{"compound": "4H-Ag", "space_group": "P6_3/mmc", "system": "Mo on a lattice site (Mo(Ag)) (site 1 of 2), 1 in 36", "method": "GAM", "remark": "doubtful", "total magnetization of the cell [μ_B]": 0.002, "largest on-site spin moment [μ_B]": 0.001}
{"compound": "Ba2CuO2F", "space_group": "R-3m", "system": "neutral vacant Ba site (Va(Ba)), 42-atom cell", "method": "r2SCAN+D3(BJ)-ATM", "total magnetization of the cell [μ_B]": 2, "largest on-site spin moment [μ_B]": 0.263}
{"compound": "CuMoO4-III", "system": "W substituting for Cu (W(Cu)), 1 in 4", "method": "HSE06", "remark": "not the ground state", "total magnetization of the cell [μ_B]": 1, "largest on-site spin moment [μ_B]": 0.449}
{"compound": "CsAgS3", "space_group": "C2/c", "system": "Sb substituting for S (Sb(S)) (6-fold site), 1 in 24", "method": "r2SCAN+D4", "total magnetization of the cell [μ_B]": 1, "largest on-site spin moment [μ_B]": 0.267}
{"compound": "Na3VO3S", "space_group": "R3c", "system": "Si substituting for V, 1 in 4", "method": "r2SCAN", "total magnetization of the cell [μ_B]": 0.999, "largest on-site spin moment [μ_B]": 0.291}
{"compound": "LiH3NI", "space_group": "P2_1", "system": "Ni substituting for Li (Ni(Li)), 1 in 12", "method": "PBEsol+SOC", "total magnetization of the cell [μ_B]": 0.995, "largest on-site spin moment [μ_B]": 0.855, "maximum absolute local orbital moment [μ_B]": 0.077}
{"compound": "Hg3Se2Cl2", "space_group": "I2_13", "system": "As substituting for Se (As(Se)), 1 in 8", "method": "r2SCAN", "total magnetization of the cell [μ_B]": 0.998, "largest on-site spin moment [μ_B]": 0.264}
{"compound": "InGa5P6", "space_group": "Pmm2", "system": "neutral P-on-Ga antisite (site 3 of 3), 24-atom cell", "method": "PBEsol", "total magnetization of the cell [μ_B]": 0.088, "largest on-site spin moment [μ_B]": 0.012}
{"compound": "BaNiO2", "space_group": "Cmcm", "system": "Rh substituting for Ni, 1 in 8", "method": "r2SCAN", "total magnetization of the cell [μ_B]": 1, "largest on-site spin moment [μ_B]": 0.383}
{"compound": "Cd4HgSeTe4", "space_group": "Cm", "system": "V substituting for Cd (site 4 of 4), 1 in 12", "method": "PBEsol", "remark": "doubtful: the moment doesn't fit the electron count, so bands are partly filled on this k-mesh", "total magnetization of the cell [μ_B]": 2.778, "largest on-site spin moment [μ_B]": 2.377}
{"compound": "TaNbO5", "space_group": "Pm", "system": "neutral O vacancy (next to 2 Nb), 28-atom cell", "method": "PBEsol", "remark": "doubtful: the moment doesn't fit the electron count, so bands are partly filled on this k-mesh", "total magnetization of the cell [μ_B]": 0.697, "largest on-site spin moment [μ_B]": 0.256}
{"compound": "monazite-type BiPO4", "space_group": "P2_1/c", "system": "Ge substituting for P (Ge(P)), 1 in 4", "method": "SCAN", "total magnetization of the cell [μ_B]": 0.929, "largest on-site spin moment [μ_B]": 0.166}
{"compound": "Hf3FeRh2", "space_group": "P4/mmm", "system": "Ni substituting for Rh (Ni(Rh)), 1 in 8", "method": "PBEsol", "remark": "doubtful", "total magnetization of the cell [μ_B]": 1.912}
{"compound": "H2FePO5", "space_group": "C2/c", "system": "Ni substituting for Fe, 1 in 4", "method": "PBEsol", "remark": "not the ground state; doubtful: the cell isn't fully relaxed", "total magnetization of the cell [μ_B]": 16, "largest on-site spin moment [μ_B]": 3.893}
{"compound": "MgZrO3", "space_group": "R-3", "system": "Li substituting for Mg (Li(Mg)), 1 in 8", "method": "PBEsol", "total magnetization of the cell [μ_B]": 1, "largest on-site spin moment [μ_B]": 0.098}
{"compound": "orthorhombic ZnSiN2", "space_group": "Pna2_1", "system": "Ru substituting for Zn (Ru(Zn)), 25% Ru", "method": "BEEF-vdW", "total magnetization of the cell [μ_B]": 2, "largest on-site spin moment [μ_B]": 1.445}
{"compound": "Na2MnSnSe4", "space_group": "I-4", "system": "neutral vacant Sn site (Va(Sn)), 32-atom cell", "method": "PBEsol", "total magnetization of the cell [μ_B]": 0.000, "largest on-site spin moment [μ_B]": 3.410}
{"compound": "MgLa2GeO6", "space_group": "R-3", "system": "neutral La vacancy, 30-atom cell", "method": "PBEsol", "total magnetization of the cell [μ_B]": 3.001, "largest on-site spin moment [μ_B]": 0.392}
{"compound": "AlSCl", "system": "neutral vacant Al site (Va(Al)) in a sheet, 36-atom cell", "method": "LDA", "remark": "doubtful", "total magnetization of the cell [μ_B]": 3}
{"compound": "H2HgNCl", "space_group": "Pmma", "system": "neutral vacant N site (Va(N)), 40-atom cell", "method": "PBEsol+D3(BJ)", "total magnetization of the cell [μ_B]": 1, "largest on-site spin moment [μ_B]": 0.189}
{"compound": "HfSn3Se8", "space_group": "P-1", "system": "P substituting for Se (P(Se)) (site 1 of 4), 1 in 16", "method": "rVV10", "remark": "doubtful: the moment doesn't fit the electron count, so bands are partly filled on this k-mesh", "total magnetization of the cell [μ_B]": 0.663, "largest on-site spin moment [μ_B]": 0.222}
{"compound": "CuSiO3", "space_group": "Pmma", "system": "Sn substituting for Si (Sn(Si)), 12.5% Sn", "method": "rVV10", "remark": "not the ground state", "total magnetization of the cell [μ_B]": 8, "largest on-site spin moment [μ_B]": 0.661}
{"compound": "low cordierite Mg2Al4Si5O18", "system": "neutral vacant Al site (Va(Al)) (site 2 of 2), 58-atom cell", "method": "r2SCAN", "total magnetization of the cell [μ_B]": 3, "largest on-site spin moment [μ_B]": 0.722}
{"compound": "layered LiNbO2", "system": "Ru substituting for Li (Ru(Li)), 1 in 8", "method": "r2SCAN+D3(BJ)", "total magnetization of the cell [μ_B]": 1, "largest on-site spin moment [μ_B]": 0.667}
{"compound": "KH8N3", "space_group": "C222_1", "system": "neutral vacant K site (Va(K)), 48-atom cell", "method": "LDA", "total magnetization of the cell [μ_B]": 1, "largest on-site spin moment [μ_B]": 0.163}
{"compound": "Bi2CuO4", "space_group": "P4/ncc", "system": "Pb substituting for Bi (Pb(Bi)), 1 in 8", "method": "r2SCAN", "remark": "not the ground state", "total magnetization of the cell [μ_B]": 3, "largest on-site spin moment [μ_B]": 0.583}
{"compound": "GaAl5P6", "space_group": "R3", "system": "Pb substituting for Al (site 2 of 3), 1 in 20", "method": "r2SCAN+rVV10", "remark": "doubtful: the moment doesn't fit the electron count, so bands are partly filled on this k-mesh", "total magnetization of the cell [μ_B]": 0.775, "largest on-site spin moment [μ_B]": 0.082}
{"compound": "CaI2", "space_group": "R-3m", "system": "neutral vacant I site (Va(I)), 36-atom cell", "method": "r2SCAN+D3(BJ)", "total magnetization of the cell [μ_B]": 1, "largest on-site spin moment [μ_B]": 0.085}
{"compound": "RuIr2Co", "space_group": "I-4m2", "system": "Mn substituting for Ir (Mn(Ir)) (site 1 of 2), 1 in 16", "method": "mBEEF", "remark": "doubtful", "total magnetization of the cell [μ_B]": 18.93}
{"compound": "CuCNS", "space_group": "P6_3mc", "system": "Rh substituting for Cu (Rh(Cu)), 25% Rh", "method": "PBEsol+U", "remark": "doubtful", "total magnetization of the cell [μ_B]": 0.250, "largest on-site spin moment [μ_B]": 0.147}
{"compound": "CdHg6Te7", "space_group": "R3m", "system": "neutral Hg self-interstitial (Hg(i)), 42-atom cell", "method": "PBEsol", "remark": "doubtful", "total magnetization of the cell [μ_B]": 0.162, "largest on-site spin moment [μ_B]": 0.032}
{"compound": "ZnCr2SnO6", "space_group": "R3", "system": "neutral vacant Cr site (Va(Cr)) (site 2 of 2), 40-atom cell", "method": "r2SCAN", "total magnetization of the cell [μ_B]": 18, "largest on-site spin moment [μ_B]": 2.590}